Calculated properties

Within LDA, Cu<sub>2</sub>ClI (P4mm) is found to have an orientationally averaged effective hole mass (harmonic average) of 0.565 m₀. Within SevenNet-l3i5 (machine-learned potential), ScGaN2 (P3m1) (+1.8% shear strain between [11-20] and [0001]) is found to have a strain-induced change in total energy of 0.623 meV per atom and a stress in shear of 0.840 GPa.